Simulation summary

Formula	Space group	Theory	Result
Rb2CdSiTe2Se2	Fmm2, no. 42	r2SCANh	static permittivity 8.3
hexagonal lanthana	P-3m1, no. 164	r2SCAN	shear modulus 43 GPa; Young's modulus 115 GPa